Simulation summary

According to r2SCAN, monoclinic Co2NiGe3 (space group C2/m) has a magnetic moment of 0.00 μB/atom.

At the r2SCAN level, a (112) slab of tetragonal SmCoGa5 (space group P4/mmm) (spin polarisation off) shows a vacuum work function of 4.13 eV.

At the PBEsol level, Na3GaWN4 (space group Pnna) shows a theoretical band gap E_g of 1.86 eV.

According to PBEsol, tetragonal Cs2Ba25Ti2O28 (space group P4mm) (compare: mixture) has a V_PBEsol of 23.40 Å^3/atom and a PBEsol formation enthalpy ΔH_f at 0 K of -2.557 eV per atom.

According to r2SCAN+DMFT at 600 K with a fixed double counting, paramagnetic, cubic Ni6IrCu (space group Fm-3m) (double counting: fixed, kelvin: 600) has a gap in the paramagnetic DMFT spectral function of 0.0 eV.

According to HSE06, chalcopyrite ZnGeP2 (space group I-42d) has a magnetic moment of 0.00 μB/atom.

At the r2SCAN level, the (100) surface of LaEuN3 (space group Cmcm) shows a surface formation energy of 0.66 J/m2.

According to HSE06, tetragonal La3BiO3 (space group P42/mnm) has a theoretical band gap E_g of 0.80 eV.

At the r2SCAN level, a (001) slab of orthorhombic MnPt (space group Pnma) shows a surface formation energy of 1.89 J/m2.

Measurements on CaTe (Fm-3m) find a formation enthalpy of -63 kcal/mol, or -1.37 eV/atom. At the r2SCAN level, hexagonal CaTe (space group P63/mmc) shows an E_form of -1.78 eV per atom.

According to r2SCAN, a (100) slab of half-Heusler NiZnSb (spin polarisation off) has a vacuum work function of 4.33 eV.

At the a search for surface states (r2SCAN+rVV10) level, monoclinic CaDy2Se4 (space group P2/m) (remark: 4f levels left out) shows a theoretical extension of empty surface states into the gap from the conduction band edge of 0.00 eV, a theoretical in-gap extent of occupied surface states above the bulk VBM of 0.00 eV and a theoretical combined extension of occupied and unoccupied surface states into the gap of 0.00 eV.

According to RPBE, the (0001) surface of Zr5Bi3S (space group P63/mcm) has a hydrogen adsorption energy calculated with the RPBE functional of -0.73 eV.

According to r2SCANh, triclinic Bi3Ge5O12(BO3)(TeO3) (space group P1) has a cell volume per atom of 14.7 Å^3/atom.

According to r2SCAN, orthorhombic LiPt2Cu3 (space group Pmmm) has a theoretical density of 12.69 g/cc, an E_compound − E_competing phases of 56 meV per atom, a cohesion energy of 4.37 eV per atom and a density of states at the Fermi level of 0.33 per eV per atom.

At the HSE06+D3 level, Sn3WSe5 (space group Pc) shows a cell volume per atom of 23.6 Å^3/atom.

At the r2SCAN level, cubic Sn(SeO3)2 (space group Pa-3) shows an E_form of -1.14 eV per atom.

According to HSE06, Rh2(TeO3)3 (space group Pnma) has a theoretical smallest direct gap of 2.86 eV.

According to HSEsol, monoclinic Ba15EuNi16O32 (space group Pm) has a theoretical band gap E_g of 1.77 eV.

According to PBEsol, orthorhombic ZrTaN3 (space group Cmcm) has a magnetic moment of 0.00 μB/atom.

According to r2SCAN+rVV10, a (201) slab of tetragonal Ba2MgGe2O7 (space group P-421m) has a surface formation energy of 1.14 J/m2.

According to HSE06, YBiO4 (space group I41/amd) has a theoretical band gap E_g of 2.53 eV.

According to r2SCAN, tetragonal Fe7Rh2Al (space group P4/mmm) has a theoretical density of 8.38 g/cc, an E_compound − E_competing phases of -1 meV per atom, a cohesion energy of 5.01 eV per atom and a density of states at the Fermi level of 0.44 per eV per atom.

When NaOH(H2O)1 (orthorhombic, Pbca) is measured, the density is 1.72 g/cm³. At the r2SCAN+rVV10 level, monoclinic NaOH·H2O (space group P21/c) shows a theoretical density of 1.79 g/cc, an E_compound − E_competing phases of 8 meV per atom and a cohesion energy of 3.60 eV per atom.

At the r2SCAN level, a copper interstitial (Cu_i) in rhombohedral Mg6Ti9N16 (space group R-3m) shows an effective volume of one added copper atom of 0.4 Å3 and a Δμ_tot of the cell upon incorporation of a single Cu atom of 0.00 Bohr magnetons.

According to r2SCAN, trigonal NiHfS2 (space group P3m1) has a theoretical density of 7.48 g/cc, an E_compound − E_competing phases of 37 meV per atom and a cohesion energy of 5.55 eV per atom.

According to r2SCAN0, hexagonal LuScO3 (space group P63cm) has a cell volume per atom of 12.8 Å^3/atom.

At the r2SCAN level, Mn9CoAl10 (space group P4/m) shows a cell volume per atom of 13.7 Å^3/atom.

At the r2SCAN+rVV10 level, trigonal HgSbP (space group P3m1) shows a minimum swap energy ΔE_swap over pairs of unlike atoms of 0.51 eV.

At the r2SCAN+rVV10 level, NaTlIn2Se4 (space group R-3m) shows an E_form of -0.83 eV per atom.

According to r2SCAN+rVV10, monoclinic Rb3Lu2Sc7Te12 (space group C2/m) has an elastic shear modulus of 26 GPa and a modulus of elasticity of 65 GPa.

At the r2SCAN+rVV10 level, Rb4KAu2Br3 (space group P4/mmm) shows a bulk elastic modulus of 20 GPa.